First-principles data

## Fd-3m YRh2(111) on F-43m InSb(111)A
r²SCAN+rVV10 results
shortest distance across: 2.62 Å
interface dipole: -0.79 eV

## cubic SiGe(110)/cubic gallium arsenide (110) interface
r²SCAN+rVV10 results
remark: not checked against measurements
valence offset (film less substrate): 0.25 eV
conduction offset (film less substrate): 0.01 eV

## tetragonal SrTiN2(001) covered by tetragonal cobalt distannide (110)
r²SCAN+rVV10 results
shortest distance across: 2.15 Å
interface dipole: 2.63 eV

## titanium trialuminide on a silicon(100) substrate
r²SCAN results
interface energy: 0.89 J/m²

## lanthanum dihydride on a 4H-SiC(000-1) substrate
r²SCAN results
interface energy: 1.85 J/m²

## I41/amd YSi2(101) on Pbcn MgTe2O5(010)
r²SCAN+rVV10 with HSE06 band edges results
remark: this method failed a lab check: a barrier's change between two metals on one substrate
electron barrier: 0.94 eV
hole barrier: 2.33 eV

## orthorhombic bismuth metasilicate (100) covered by orthorhombic copper monotelluride (001)
r²SCAN+rVV10 results
remark: this method failed a lab check: work of separation
work of separation: 0.26 J/m²

## amorphous hafnium oxide/germanium insulator-semiconductor interface
dielectric-dependent PBE0 results
remark: a learned potential made the glass; this method failed its lab check
calculated insulator gap: 6.232 eV

## cubic zirconia(110)/orthorhombic lanthanum yttrium oxide (001) interface
r²SCAN+rVV10 with HSE06 band edges results
valence offset (film less substrate): 0.36 eV
conduction offset (film less substrate): -1.00 eV

## Ruddlesden-Popper Ba2ZrS4(001) covered by orthorhombic copper monotelluride (001)
r²SCAN+rVV10 results
shortest distance across: 3.43 Å
interface dipole: 0.13 eV

## MoSi2 on Si(110), with segregated Hf
r²SCAN with HSE06 band edges results
remark: this method failed its lab check
electron barrier: 0.49 eV
hole barrier: 0.63 eV

## cubic indium phosphide (110)/zinc-blende zinc telluride (110) interface
r²SCAN+rVV10 results
valence offset (film less substrate): -0.44 eV

## tetragonal AlInP2(112) [zincblende (110)]/tetragonal copper indium diselenide (110) interface, fit 2
r²SCAN+rVV10 results
remark: not checked against measurements
valence offset (film less substrate): -0.72 eV
conduction offset (film less substrate): 1.07 eV

## CuAu(101) on Pt2Si(112) (ThH2 structure)
r²SCAN+rVV10 results
work of separation: 2.73 J/m²
work of adhesion (at most twice the metal's surface energy): 2.73 J/m²
contact angle: 19 degrees
spacing: 2.13 Å

## V3Pd on an AlGaAs2(001) substrate
r²SCAN with HSE06 band edges results
remark: this method failed its lab check
electron barrier: 0.88 eV
hole barrier: 0.86 eV

## AgTaO3/La0.5Bi0.5Al0.25Sc0.75O3 on SrTiO3(001)
a dielectric-dependent hybrid+SOC results
hole barrier from the first layer into the second: -0.405 eV
calculated first layer's gap: 3.285 eV
calculated second layer's gap: 3.628 eV

## indium(101) on top of polar orthorhombic hafnia-structured zirconia(100)
r²SCAN+rVV10 with HSE06 band edges results
electron barrier: 1.33 eV

## junction between gallium antimonide and In0.8125Al0.1875As0.5625Sb0.4375 on a (110) GaSb substrate
HSE06+SOC results
electron barrier from the first layer into the second: -0.442 eV
hole barrier from the first layer into the second: 0.289 eV
calculated first layer's gap: 0.593 eV
calculated second layer's gap: 0.441 eV

## cubic cadmium selenide (100)/chalcopyrite copper indium telluride (001) interface, fit 2
r²SCAN+rVV10 with dielectric-dependent hybrid r²SCAN band edges results
remark: not checked against measurements
valence offset (film less substrate): -1.41 eV
conduction offset (film less substrate): -0.43 eV

## gallium(010) on top of dimolybdenum carbide (110)
r²SCAN+rVV10 results
spacing: 1.14 Å

## nickel disilicide on a diamond(100) substrate
r²SCAN results
interface energy: 3.22 J/m²

## monolayer molybdenum disulfide supported on copper(100)
r²SCAN+rVV10 with HSE06 band edges results
remark: this method failed a lab check: a barrier's change between two contacts, against spectra
electron barrier: 0.558 eV
hole barrier: 1.52 eV

## P-62m Pd2Si(11-21) on F-43m AlSb(110)
r²SCAN+rVV10 with HSE06 band edges results
remark: this method failed a lab check: a barrier's change between two metals on one substrate
electron barrier: 0.99 eV
hole barrier: 0.57 eV

## niobium on a F-terminated diamond(100) substrate
r²SCAN results
interface energy: -1.82 J/m²

## monoclinic copper germanium sulfide (010)/perovskite gadolinium orthogallate (100) interface
r²SCAN+rVV10 with HSE06 band edges results
remark: 4f levels left out
valence offset (film less substrate): 3.68 eV
conduction offset (film less substrate): -0.91 eV

## monoclinic InGa3N4(010) [wurtzite (11-20)] covered by orthorhombic silicon disulfide (010)
r²SCAN+rVV10 results
work of separation: 0.46 J/m²
shortest distance across: 2.74 Å
interface dipole: -0.93 eV

## P21/c Mg3P2O8(011) on R-3m RbNdS2(10-14)
r²SCAN+rVV10 with HSE06 band edges results
remark: 4f levels left out
valence offset (film less substrate): -2.71 eV
conduction offset (film less substrate): 1.46 eV

## iridium(001) on top of lithium fluoride (110)
r²SCAN+rVV10 with HSE06 band edges results
electron barrier: 6.61 eV

## Ima2 Sr2In2O5(100) on Fm-3m ThO2(110)
r²SCAN+rVV10 with HSE06 band edges results
valence offset (film less substrate): 0.80 eV
conduction offset (film less substrate): -2.94 eV

## monoclinic hafnium triselenide (001) covered by cubic YPd3(100)
r²SCAN+rVV10 results
shortest distance across: 2.58 Å
interface dipole: -1.30 eV

## nickel(001) on top of zirconium silicate (101)
r²SCAN+rVV10 results
spacing: 1.90 Å

## I4/m Ta4N5(100) on R-3m GaGeTe(0001)
r²SCAN+rVV10 results
remark: this method failed a lab check: work of separation
work of separation: 0.93 J/m²